DFT results

compound & symmetry & case & theory & remark & result & measured \\
\hline
Na2ScCrSe4 & P2/m & Cd substituting for Cr, 1 in 4 & HSEsol & doubtful: the moment doesn't fit the electron count, so bands are partly filled on this k-mesh & computed widest gap in the density of states around E$_{F}$ 1.393 eV; computed occupied-unoccupied gap 0.000 eV; total magnetization of the cell 8.999 Bohr magnetons; highest spin moment of any atom 3.188 Bohr magnetons & - \\
Co$_{2}$PdAl$_{3}$ & P4/mmm & (1 1 0) slab, 7.9 Å thick layer & hybrid DFT (HSE06) & - & electronic density of states near the Fermi level (within about 0.2 eV) 0.340 states/eV per atom; degree of spin polarisation around E$_{F}$ -9.74 %; highest spin moment of any atom 1.636 Bohr magnetons & - \\
Ba$_{6}$PtNi & P$\bar{3}$1c & - & PET-OMat-S (machine-learned potential) & - & E$_{form}$ -0.24 eV atom⁻¹ & - \\
Ru$_{2}$Co$_{2}$CuAl$_{5}$ & P4/mmm & - & hybrid DFT (HSE06) & doubtful & electronic density of states near the Fermi level (within about 0.2 eV) 0.188 states/eV per atom & - \\
In$_{2}$NP & Cm & - & DFT (r2SCAN) & - & a-axis lattice constant 14.26 Å; unit cell dimension b 3.854 Å; c 9.166 Å & - \\
La3CSb & P63/mmc & - & DFT (r2SCAN) & - & electronic density of states near the Fermi level (within about 0.4 eV) 0.803 states/eV per atom & - \\
ordered W$_{0.5}$Mo$_{0.5}$S$_{0.5}$Se$_{1.5}$ & R3m & F-for-S substitution, 1/4 substitution & r2SCAN+D3(BJ) & doubtful & total magnetization of the cell 0.125 Bohr magnetons; highest spin moment of any atom 0.043 Bohr magnetons & - \\
Ag$_{2}$HgGeS$_{3}$Se & Cm & - & DFT (PBEsol) & - & computed occupied-unoccupied gap 0.000 eV & - \\
Hf$_{2}$PtNiSi$_{2}$ & R3m & (11$\bar{2}$0) slab, 10.4 Å thick layer & DFT (r2SCAN) & - & CBM depth below vacuum 4.01 eV & - \\
LaPd2Ga & R-3m & (11-20) surface, 4.4 Å film & DFT (r2SCAN) & - & electronic density of states near the Fermi level (within about 0.2 eV) 0.389 states/eV per atom & - \\
YBiO3 & R3c & Sb substituting for Bi, 1 in 6 & hybrid DFT (HSE06) & - & a-axis lattice constant 6.103 Å; c 15.43 Å; doped-site bond distance d$_{avg}$, averaged over the 6 nearest neighbours 2.489 Å; change in cell volume per atom 3.264 % & - \\
TiTa$_{5}$Ni$_{2}$ & P$\bar{4}$m2 & - & DFT (r2SCAN) & - & E$_{form}$ -0.11 eV atom⁻¹ & - \\
Ce$_{2}$Pt$_{5}$RhB$_{2}$ & I4/mmm & - & DFT (PBEsol) & - & volume 16.0 Å³ per atom & - \\
CuGa3As2Se2 & P-4m2 & - & r2SCANh & - & computed widest gap in the density of states around E$_{F}$ 0.932 eV; computed occupied-unoccupied gap 0.932 eV & - \\
CrMnAl$_{2}$ & P4mm & (1 1 0) slab, 8.2 Å thick layer & optB86b-vdW & - & electronic density of states near the Fermi level (within about 0.2 eV) 0.557 states/eV per atom & - \\
Ba2HgAsBi & Cmc21 & (100) surface, 7.2 Å film & HSE12 & - & computed minimum direct energy gap 1.332 eV & - \\
ordered W$_{0.5}$Mo$_{0.5}$S$_{0.5}$TeSe$_{0.5}$ & Pm & - & DFT-LDA & doubtful: it includes the strain energy of another functional's geometry & formation energy referenced to the Pm phases of WMoSSe$_{3}$ and WMoSTe$_{3}$ -0.179 meV/atom & - \\
Ca$_{2}$Cu$_{3}$ZnGa$_{4}$ & P$\bar{4}$m2 & neutral Ga vacancy defect (site 1 of 3), 30 atoms per supercell, pure elements as reference & PET-MAD-S 1.6 (machine-learned potential) & - & formation enthalpy 1.61 eV & - \\
Ti$_{3}$FeRh$_{2}$ & P4/mmm & (1 1 0) slab, 4.1 Å thick layer & r2SCAN+rVV10 & - & surface formation energy 2.41 J/m² & - \\
VMoO$_{5}$ & P4/n & - & DFT (PBEsol) & doubtful & c 4.435 Å & a = 6.608, c = 4.265 Å \\
CrNiN$_{2}$ & I$\bar{4}$2d & (1 1 0) slab, 9.1 Å thick layer & DFT-LDA & - & electronic density of states near the Fermi level (within about 0.2 eV) 0.638 states/eV per atom; highest spin moment of any atom 0.018 Bohr magnetons & - \\
CsLaIn$_{2}$Br$_{6}$ & R3 & - & GW (G0W0@r2SCAN) & - & computed widest gap in the density of states around E$_{F}$ 4.697 eV; computed occupied-unoccupied gap 4.697 eV & - \\
Li$_{2}$RaGeSe$_{4}$ & I$\bar{4}$2m & - & MS0 & - & effective mass of electrons 0.43 m₀ & - \\
CuIrS$_{2}$ & C2/m & (1 0 0) slab, 17.5 Å thick layer & PET-OMAD-S (machine-learned potential) & - & surface formation energy 0.95 J/m² & - \\